Calculated properties

compound; case; method; remark; result
F2 on hydroxylated wurtzite ZnO (10-10) with 3.0 on-top OH, 3.0 bridging OH and 3.0 co-adsorbed H2O molecules per nm²; coverage 0.75 × 10¹⁴ cm⁻², molecular state; r2SCAN+rVV10; at best metastable, as a reacted form is lower in r2SCAN+rVV10; "surface distortion energy 0.06 eV; molecular deformation energy on adsorption 0.15 eV; interaction energy of the deformed adsorbate and surface -0.45 eV; nonlocal vdW term of the adsorption energy -0.07 eV; zero-point energy change upon adsorption (ΔZPE) 0.02 eV; maximum harmonic frequency of the adsorbate 665 cm^-1"
H2 on Si(110) terminated by one H atom per surface Si atom; coverage 0.80 × 10¹⁴ cm⁻², molecular state; r2SCAN+rVV10; -; "surface distortion energy 0.00 eV; molecular deformation energy on adsorption 0.00 eV; interaction energy of the deformed adsorbate and surface -0.03 eV; nonlocal vdW term of the adsorption energy -0.02 eV; zero-point energy change upon adsorption (ΔZPE) 0.02 eV; maximum harmonic frequency of the adsorbate 4407 cm^-1"
SiHMe3 adsorbed on θ-TaN(0001), with a full layer of NH in the places of the next N; coverage 1.12 × 10¹⁴ cm⁻², molecular state; r2SCAN+rVV10; an idealized termination; "surface distortion energy 0.01 eV; molecular deformation energy on adsorption 0.00 eV; interaction energy of the deformed adsorbate and surface -0.46 eV; nonlocal vdW term of the adsorption energy -0.34 eV"
SiH2Cl2 on InP(100)(2×2) terminated by P dimers carrying one H per dimer; coverage 0.72 × 10¹⁴ cm⁻², molecular state; r2SCAN+rVV10; at best metastable, as a reacted form is lower in r2SCAN+rVV10; "surface distortion energy 0.01 eV; molecular deformation energy on adsorption 0.01 eV; interaction energy of the deformed adsorbate and surface -0.52 eV; nonlocal vdW term of the adsorption energy -0.30 eV; zero-point energy change upon adsorption (ΔZPE) 0.01 eV; maximum harmonic frequency of the adsorbate 2299 cm^-1"
BuSH adsorbed on bare monoclinic HfO2(-111); coverage 0.76 × 10¹⁴ cm⁻², molecular state; r2SCAN+rVV10; -; "surface distortion energy 0.19 eV; molecular deformation energy on adsorption 0.07 eV; interaction energy of the deformed adsorbate and surface -1.60 eV; nonlocal vdW term of the adsorption energy -0.46 eV"
adsorbed NH2 on a GaN(0001) surface with H on 75% of the top Ga atoms; coverage 0.95 × 10¹⁴ cm⁻², molecular state; r2SCAN+rVV10; "the slab has an unscreened polarization field; at best metastable, as a reacted form is lower in r2SCAN+rVV10"; "surface distortion energy 0.28 eV; molecular deformation energy on adsorption 0.06 eV; interaction energy of the deformed adsorbate and surface -2.12 eV; nonlocal vdW term of the adsorption energy -0.15 eV; zero-point energy change upon adsorption (ΔZPE) 0.13 eV; maximum harmonic frequency of the adsorbate 3555 cm^-1"
SiMe3Cl adsorbed on AlN(10-10), with one OH on each top Al and one H on each top N; coverage 1.08 × 10¹⁴ cm⁻², molecular state; r2SCAN+rVV10; the surface is metastable, as it has a lower form; "surface distortion energy 0.06 eV; molecular deformation energy on adsorption 0.01 eV; interaction energy of the deformed adsorbate and surface -0.55 eV; nonlocal vdW term of the adsorption energy -0.31 eV"
SiMe4 adsorbed on Ge(100)-(2×1), with one OH and one H on each dimer, and every OH on the same side of the row; coverage 0.78 × 10¹⁴ cm⁻², molecular state; r2SCAN+rVV10; -; "surface distortion energy 0.02 eV; molecular deformation energy on adsorption 0.01 eV; interaction energy of the deformed adsorbate and surface -0.41 eV; nonlocal vdW term of the adsorption energy -0.26 eV"
SiMe3Cl adsorbed on fluorinated anatase TiO2(001), with 4.7 terminal F per nm²; coverage 0.78 × 10¹⁴ cm⁻², molecular state; r2SCAN+rVV10; "the real surface's reconstruction is left out; at best metastable, as a reacted form is lower in r2SCAN+rVV10"; "surface distortion energy 0.52 eV; molecular deformation energy on adsorption 0.05 eV; interaction energy of the deformed adsorbate and surface -1.13 eV; nonlocal vdW term of the adsorption energy -0.41 eV"
NH2 on F-capped TiN(111), one full F layer on the next layer's N sites; coverage 1.08 × 10¹⁴ cm⁻², molecular state; r2SCAN+rVV10; "an idealized termination; a bond of the surface opens"; "surface distortion energy 2.49 eV; molecular deformation energy on adsorption 0.01 eV; interaction energy of the deformed adsorbate and surface -4.58 eV; nonlocal vdW term of the adsorption energy -0.19 eV; zero-point energy change upon adsorption (ΔZPE) 0.16 eV; maximum harmonic frequency of the adsorbate 3450 cm^-1"
TaCl5 on unpassivated GaAs(110); coverage 0.74 × 10¹⁴ cm⁻², molecular state; r2SCAN+rVV10; -; "surface distortion energy 0.26 eV; molecular deformation energy on adsorption 0.76 eV; interaction energy of the deformed adsorbate and surface -2.56 eV; nonlocal vdW term of the adsorption energy -0.52 eV; zero-point energy change upon adsorption (ΔZPE) 0.01 eV; maximum harmonic frequency of the adsorbate 384 cm^-1"
octafluorocyclobutane adsorbed on hydroxylated β-Ga2O3(010), with 5.8 terminal OH and 5.8 bridging OH per nm²; coverage 0.73 × 10¹⁴ cm⁻², molecular state; r2SCAN+rVV10; -; "surface distortion energy 0.01 eV; molecular deformation energy on adsorption 0.01 eV; interaction energy of the deformed adsorbate and surface -0.61 eV; nonlocal vdW term of the adsorption energy -0.37 eV"